DFT results

r2SCAN+rVV10 run on bare TiN(100), (1-ethyl-1,4-cyclohexadiene)(ethylbenzene)ruthenium adsorbed on a full inhibitor layer of butanal (bound by butanal → C4H7O* + ½ H2; 5.6 per nm²), 1.78 nm² cell (remark: not checked against measurements; its electronic state is in doubt) finished: molecular ΔE_ads (negative for binding) = -0.60 eV
r2SCAN+rVV10 run on densified a-SiO₂, one triplet O2 molecule, at one cell's bottleneck, in a ring of 8 Si and 8 O atoms, centred 1.65 Å from the nearest atom of the undisturbed glass, closest contact O to O 2.43 Å, at the transition state (remark: the glass is a bond-switching model; the search can miss sites where the gas takes an electron or reacts) finished: net charge of the molecule from Bader analysis = -0.06 e, fraction of the free-molecule spin retained on the molecule = 0.97, molecular bond length d = 1.225 angstrom, largest single-atom displacement of the glass network = 1.00 angstrom, deformation energy of the glass = 0.69 eV, residual strain energy E_strain after removing the gas = 0.08 eV
r2SCAN run on c-silicon, carbon at an interstitial site (Cᵢ), charge -1, Cs symmetry, atom: the defect's C, with 3 Si as neighbours finished: on-site force constant along the stiffest axis (all other atoms fixed) = 36.2 eV/Å², middle eigenvalue of the on-site force-constant matrix with all other atoms held fixed = 25.0 eV/Å², lowest eigenvalue of the single-atom Hessian (all other atoms frozen) = 1.98 eV/Å²
r2SCAN+SOC run on YAu₂ (I4/mmm) (remark: not checked against measurements) finished: Fermi surface area (both spin channels included) = 18.8 Å⁻², average carrier speed at the Fermi level = 7.58 ×10⁵ m/s, g(EF), electronic density of states per atom at the Fermi level = 0.346 states/(eV atom)